First-principles data

zincblende GaP, pair made of a magnesium dopant on a gallium site and the hydrogen interstitial, charge -1, spin 1/2, about Cs symmetry, nucleus: P with 4 Ga at 2.35 to 2.37 Å, 2.37 Å from the atom with the most spin
functional: r2SCAN on HSE06 geometries
remark: this charge is never the stable one; the isotropic part lacks core polarization
A_iso(³¹P): 181 MHz
³¹P anisotropic hyperfine coupling constant b (A∥ = a + 2b): 15.9 MHz